According to HSE06 on r2SCAN geometries, an O atom (bonded to 2 In and 1 Ga; 2.55 Å from the defect) at an O vacancy holding one H (charge +1; as H on metal; the missing O was bonded to 2 In and 1 Ga; nearest metals Ga at 1.7 Å, In at 2.1 Å, Zn at 3.3 Å, In at 3.4 Å and In at 3.6 Å) in reduced-density amorphous InGaZnO4 (ρ = 4.75 g cm⁻³) (remark: such values missed their lab check; a learned potential made the glass; includes a lasting rearrangement of the glass) has an electric quadrupole coupling constant C_Q of the O-17 nucleus of 6.41 MHz.